DFT results

DFT-r2SCAN gives a Ge dangling bond (backed by three Ge) with P in place of the Ge near the interface of HfO2 on Ge(001) (0.6 Å into the Ge from interface 2, the lower (001) face of Ge against HfO2) (remark: one site in one model; includes a wider rearrangement of the stack; not checked against measurements) a passivation reaction energy (negative if exothermic) exchanging atoms with black P and Ge (Fermi level at mid-gap of Ge) of -0.56 eV. HISS gives a Ge dangling bond (backed by two Si and one Ge) with P in place of the Ge near the interface of SiO2 on relaxed Si0.5Ge0.5(001) (0.5 Å into the Si0.5Ge0.5 from interface 2) (remark: one site in one model; not checked against measurements) a passivation reaction energy (negative if exothermic) exchanging atoms with black P and Ge (Fermi level at mid-gap of Si0.5Ge0.5) of -1.29 eV.